Calculated properties

compound & space group & system & method & result \\
\hline
Au3In3Sn & R-3 & - & r²SCAN & cell parameter a 8.214 Å; lattice parameter c 17.39 Å \\
tetragonal AuCu₂GeTe₄ & No. 121 & S at the Te position, sublattice concentration 1/16 & r²SCAN & cell parameter a 6.021 Å; lattice parameter c 11.85 Å; average distance from the dopant site to its 4 nearest neighbors 2.348 Å; ΔV/V (per-atom volumes) -2.127 % \\
tetragonal Au₁₂AgZn₃ & No. 123 & - & r²SCAN & cell parameter a 4.098 Å; lattice parameter c 16.04 Å \\
orthorhombic Ca₂Ru₂O₇ & No. 74 & - & r²SCAN & cell parameter a 7.151 Å; b-axis length 10.09 Å; lattice parameter c 7.352 Å \\